First-principles data

crystal & system & method & remark & result \\
\hline
the reaction CNH* → CN* + H* on Mo(321) & - & rev-vdW-DF2 & this method missed its lab check & activation barrier relative to the adsorbed reactant 1.01 eV \\
SiH3F adspecies on the Si termination of tetragonal MoSi2(112) & - & detailed balance with unit sticking on optB88-vdW//rev-vdW-DF2 & the same calculation in rev-vdW-DF2 missed its lab check on binding energies & log10 of the desorption rate constant in s⁻¹ at 200 °C 11.8; log10 of the desorption rate constant in s⁻¹ at 300 °C 12.2; log10 of the desorption rate constant in s⁻¹ at 400 °C 12.5 \\
4H-silicon carbide & Si-site P neighboring an interstitial H atom, Si_h site, net magnetic moment 1 μB at q = +1 and 0 μB at q = 0, not the lowest-energy form but a metastable one at q = 0 & DD-r2SCAN + one-dimensional multiphonon theory with HSE06 coupling & one charge is never the lowest (negative U); other routes probably dominate; such values missed their lab check badly, and real capture can be far faster & hole trapping cross-section at room temperature, direct multiphonon mechanism, trap charge 0 before capture 1.4e-21 cm² \\
amorphous In-Zn oxide (In:Zn = 2:1) & In atom (bonded to 6 O; 3.61 Å from the defect) at interstitial H (charge +1; as a hydroxyl; nearest metals In at 2.6 Å, Zn at 2.6 Å, In at 2.7 Å, In at 3.1 Å and In at 3.2 Å) & LAK on r2SCAN geometries & such values missed their lab check, which had only other elements; a learned potential made the glass; includes a lasting rearrangement of the glass & C_Q (e²qQ/h) of ¹¹⁵In 147 MHz \\